Heusler FeCo$_{2}$Ge | LDA | DOS within ~0.4 eV of E$_{F}$: 1.263 states/eV per atom | largest single-site spin moment (m$_{max}$): 2.595 Bohr magnetons